DD-RSH-CAM gives Zn₂SnSe₄ (#82) (at 3 GPa) a computed band gap of 2.10 eV.